Computed values

formula	symmetry	system	functional	result
Al2SbAs	I-42d	Si on Al's site	HSE06	(0/1+) donor level above the valence band 1.76 eV; (0/1+) donor level below the conduction band 0.07 eV; (1-/0) acceptor level above the valence band 1.81 eV; (1-/0) acceptor level below the conduction band 0.02 eV
FeSi-type ReSi	-	-	r²SCAN	first-neighbor distance r(Re–Si) 2.39 angstrom
cubic AgGaCr4S8	F-43m	(110) surface plane, top layer S (out of CrS), then Cr (out of CrS), S, AgGaCr2S4, S and CrS	r²SCAN	Cr magnetic moment (topmost sites, within atomic spheres) 2.71 μ_B
orthorhombic Sr2Si5N8	Pmn2_1	(100) surface plane, top layer half a plane of Si2N4, then Sr2Si3N4, from the bulk band edges	r²SCAN	EA 1.9 eV